Calculated properties

Compound	Symmetry	System	Method	Remark	Result
the reaction HCHO* → HCO* + H* on Rh(111) precovered with 6.0 Cl per nm²	-	1.01 nm² cell	rev-vdW-DF2	not checked against measurements	energy of reaction with all species adsorbed separately -0.54 eV
Zn2SnO4	P4122	Pd on Zn's site, on the 4a site with 6 O neighbours at a mean 2.13 Å	DFT (r2SCAN)	-	nearest-neighbour Pd–O distance, charge state +2 2.01 Å; distance of the Pd atom from the lattice site, charge +2 0.13 Å; nearest-neighbour Pd–O distance, charge state +1 2.05 Å; distance of the Pd atom from the lattice site, charge +1 0.12 Å; nearest-neighbour Pd–O distance, charge state 0 2.07 Å; distance of the Pd atom from the lattice site, charge 0 0.13 Å
amorphous In-Ga-Zn oxide (In:Ga:Zn = 5:1:3)	-	In atom (bonded to 5 O at 2.06 to 2.49 Å), defect-free, quenched sample 6	DFT (r2SCAN)	such values missed their lab check, which had only other elements; a learned potential made the glass	¹¹⁵In NQCC (C_Q) -148 MHz; electric-field-gradient (EFG) asymmetry η 0.87
gaseous HfCl4	-	name: hafnium tetrachloride	binary-encounter-Bethe (BEB) theory on G0W0 levels//ωB97X-D3(BJ)	not checked against measurements	electron-impact ionization rate constant (Maxwellian EEDF, Te = 2 eV) 2.4e-16 m³/s; electron-impact ionization rate constant (Maxwellian EEDF, Te = 3 eV) 2.7e-15 m³/s; electron-impact ionization rate constant (Maxwellian EEDF, Te = 5 eV) 2.1e-14 m³/s; electron-impact ionization rate constant (Maxwellian EEDF, Te = 10 eV) 1.2e-13 m³/s
CuCl(110)	-	ligand transfer Cl* + CH3COOH → CH3COO* + HCl, which hands CH3COO to a top Cu atom (originally bonded to 3 Cl), 1.60 nm² cell	r2SCAN+rVV10	not checked against measurements; the whole slab distorted, so it may not be the real surface	adsorption energy before reaction (negative if bound) -0.78 eV; reaction energy ΔE = E(separated products) − E(separated reactants), lowest-energy surface structure found 0.46 eV
bilayer of BiTeBr (Te-Bi-Br from the bottom) in AbC AbC stacking	-	bottom-up stacking notation, uppercase anions	rev-vdW-DF2	not checked against measurements	energy of the valence band top measured from the vacuum level above -6.681 eV; CBM vs. vacuum (top surface) -5.716 eV
RuAl(110)/w-AlN(0001)/RuAl(110) heterostructure under short-circuit boundary conditions	-	8 cation planes thick, CsCl-type RuAl strained to fit the film, abrupt single-domain model, polarized from bottom to top, with one N vacancy in the outermost layer at the bottom interface, one per 83 Å², neutral cell	PBEsol on r2SCAN+rVV10 geometries	not checked against measurements; the electrode is strained by up to 6.2%; an electrode reconstructed	energy of vacancy formation (uncorrected, N2 reservoir at 0 K) 2.12 eV
dissociation of surface-bound cyclo[CCHCHCHCH] into cyclo[CCCHCHCH]* and H* on Ni2Al3(10-11) terminated by Al	-	-	r2SCAN+rVV10//rev-vdW-DF2	not checked against measurements	energy of reaction with all species adsorbed separately -0.53 eV
bare (110) face of InAs	-	adsorbed product of the step NH3 → NH2* + H* (NH3 dissociates at a bond to H), adsorbate coverage of 0.64 per nm²	r2SCAN on r2SCAN+rVV10 geometries	the product may have lower forms	vacuum-level shift upon adsorption (vs. the adsorbate-free surface) 0.11 eV
surface reaction SiCl4_ad → SiCl3_ad + Cl_ad on Si-terminated WSi2(112) (tetragonal phase) in the presence of 6.4 coadsorbed Br per nm²	-	simulation cell of 1.24 nm² in the surface plane	r2SCAN+rVV10//rev-vdW-DF2	the same calculation in rev-vdW-DF2 missed its lab check on clean surfaces' barriers; the surface itself rearranges; the layer rearranges into a lower form than its reference; the layer has a lower arrangement that the search missed; counts from the reactant's rearranged layer; the top may be too high, as its layer is in a higher form than the reactant's	barrier height from the adsorbed reactant to the transition state 1.93 eV
molybdenite (molybdenum disulfide)	P6_3/mmc, hexagonal	pair made of a carbon atom occupying a sulfur lattice site and a nitrogen atom occupying a sulfur lattice site, 2H polytype, at the measured lattice, charge -1, C3v symmetry, local vibrational mode: the 4th highest of 4, mostly of atoms other than the defect's N and C, in a phonon gap	DFT (r2SCAN)	its lab check passed, but had no case like this	harmonic isotope shift ν(¹³C) − ν(¹²C) for substitution of the defect C atom -0.3 cm⁻¹
TaN	Fm-3m	free-standing 0.99 nm diameter [100] nanowire, 32 atoms per repeat, as Ta16N16, 300 K, current along the wire, by projection on atomic spheres	DFT (r2SCAN)	magnetic here, unlike the bulk, perhaps spuriously; functionals differ widely on its moments	G_undercoordinated/G_total (ballistic) 81.0 %
α-alumina	R-3c, rhombohedral	chromium atom occupying an aluminum lattice site, charge +1, spin 1, about C1 symmetry, nucleus: O with 1 Cr at 1.84 Å and 3 Al at 1.89 to 2.04 Å, 1.84 Å from the atom with the most spin	hybrid DFT (HSE06)	-	p contribution to the site's PAW-sphere spin magnetisation -0.010 electrons
beta-Ga2O3	C2/m	Be on Ga's site next to Sn on Ga's site, charge +1, spin 1/2, on the Ga site with 4 O at a mean 1.84 Å and the Ga site with 6 O at a mean 2.00 Å, about Cs symmetry, nucleus: Be with 3 O at 1.59 to 1.67 Å, part of the defect, 1.95 Å from the atom with the most spin	PBEsol on HSE06 geometries	-	⁹Be isotropic hyperfine interaction constant a 2.40 MHz; dipolar hyperfine coupling constant T of ⁹Be (A∥ = a_iso + 2T) -0.66 MHz; e²qQ/h (⁹Be) 1.03 MHz; spin density integrated over the atom's Voronoi cell -0.007 electrons
MFM capacitor at V = 0 (film: Pca21 HfO2 (001), both electrodes: Mo (110))	-	8 cation planes thick, bcc Mo strained to fit the film, abrupt single-domain model, polarization counted from cubic fluorite, with 1/2 H added for each outermost cation at its top interface, polarized toward the top interface	PBEsol on r2SCAN+rVV10 geometries	not checked against measurements; includes any change in the interface's reconstruction	hydrogenation energy of the interface relative to the stoichiometric one, referenced to H2 at 0 K, uncorrected -0.73 eV per H added
HZO	P-1, triclinic	gallium atom occupying a hafnium lattice site, atomically ordered alloy	r2SCAN with HSE06 band edges	the host's gap may be too narrow; the carriers probably lie mostly on the host's atoms; this method missed its lab check	ε(+/−) − Ev 0.97 eV; Ec − ε(+/−) 4.41 eV
reaction AlH3(N(CH3)3)* → AlH2(N(CH3)3)* + H* on Al-terminated Al3Ta(110) precovered with 7.2 CH3 per nm²	-	simulation cell of 1.4 nm² in the surface plane	harmonic transition-state theory on RPBE//rev-vdW-DF2	the layer has a lower arrangement that the search missed; any barrier to entering the layer is left out; only an estimate, as no saddle converged; may be too fast, as any rise to the separated fragments isn't counted	log10 of the reactive sticking probability at 300 °C, assuming no blocking by the layer -10.8
Mo(110) (clean)	-	band of the wag of NH2 bonded to two Mo (mixed with the twist of NH2 bonded to two Mo; the lower in wavenumber of 2 such; one mode per cell) at the reacting site after the step N2H4 → NH2* + NH2* (N2H4 dissociates at its N-N bond), lateral cell size 1.1 nm²	r2SCAN+rVV10	not checked against measurements; the product may have lower forms	infrared intensity per cell for polarization perpendicular to the surface 0.0 km/mol
hydroxylated anatase TiO2(001), with 4.7 terminal OH per nm²	-	Cl atom (bonded to Si; accepting an H bond from O) of intact adsorbed SiH2Cl2, coverage 0.78 per nm²	r2SCAN on r2SCAN+rVV10 geometries	the real surface's full reconstruction is left out; partly dissociated, with a bond stretched by over 18%	atoms-in-molecules (AIM) charge on Cl in the ground state -0.75 e; final-state Bader charge of Cl, including the core-hole charge 0.02 e; extra electrons in the adsorbate's Bader volumes with the core hole relative to the ground state (overestimate of charge transfer) 0.19
2H-WS2 (P63/mmc) with Te on 1% of the S sites (3.7×10²⁰ cm⁻³)	-	bulk layered crystal, periodic array of neutral dopants, at the undoped r2SCAN+rVV10 lattice	r2SCAN+rVV10	not checked against measurements	direction-averaged linear strain of the lattice at zero stress 0.201 %; relative c-axis expansion expected on cell optimization 0.421 %; relative linear expansion perpendicular to c expected on cell optimization 0.091 %; linear lattice strain per unit dopant concentration 5.46 Å3; theoretical strain-only band gap change ΔEg on doping 0.021 eV
AlN(10-10) surface with one terminal Al-F bond per top-layer Al and one terminal N-H bond per top-layer N	-	etch step *Al + *NH + HF(g) + HF(g) → *Al-F + *NH-H + HF(g) (HF splitting its H-F bond over Al and NH, with a second HF as the proton's relay), periodic slab with a lateral area of 0.93 nm²	r2SCAN+rVV10	the saddle covers only a later part of the step	transition-state shift in the cell's outward dipole moment, referenced to the surface before the step 0.11 e Å
interstitial H near the interface of HfO2 on Ge(001)	-	0.1 Å into the Ge from interface 2, the lower (001) face of Ge against HfO2, bonded to 1 O at charge +1, bonded to 1 O at charge -1	DFT (r2SCAN)	one site in one model; shallow levels aren't counted; includes a wider rearrangement of the stack; its depth differs with its charge	stable charge q for EV ≤ EF ≤ EC of Ge 1 e
shorted Al0.75Y0.25N thin-film capacitor (wurtzite structure, (0001) orientation) with ZrB2(0001) electrodes terminated by boron	-	monodomain layer 8 cation planes thick, lower-fraction cation ordered into zigzag chains, abrupt junctions, ZrB2 (AlB2 prototype) strained to be commensurate with the layer	r2SCAN+rVV10	not checked against measurements; the electrode is strained by up to 5.6%	out-of-plane electric field Ez inside the film (negative if antiparallel to P) 5.8 MV/cm
bulk NiF2 crystal	P42/mnm	etch reaction NiF2(s) + C2H6(g) → NiF(C2H5)(g) + HF(g)	rev-vdW-DF2//r2SCAN+rVV10	only r2SCAN+rVV10 has a lab check's verdict; another spin state is close in energy	overall reaction energy per atom removed 3.04 eV